[DFT-r2SCAN] Ni2B (I4/mcm, no. 140), B_Ni–Ni_B double antisite, charge: 0 (remark: ends as another defect, in which an exchanged atom lies far from the site that it was given): energy to exchange two nearby atoms = 2.59 eV
[DFT-r2SCAN] cubic BAs (F-43m), As and B on each other's sites, charge: 0: energy to exchange two nearby atoms = 2.14 eV